DFT results

DFT (PBEsol) gives Rb2Ag2CdHgSe4 (space group C222) a formation energy of -0.57 eV/atom.
HSE06 hybrid DFT predicts that AgAsS (space group Pnma) (remark: doubtful: it includes the strain energy of another functional's geometry) has a formation energy of -0.14 eV/atom.